Computed values

1. monoclinic MnIn17Al18P36 (Pm): PBEsol (remark: the magnetic order is undecided) maximum local magnetic moment 3.31 μ_B, magnetic polarization J 0.03 T, abs(P(EF)) 100 %, energetic preference for ferromagnetism over the lowest-lying alternative ordering 2 meV per magnetic atom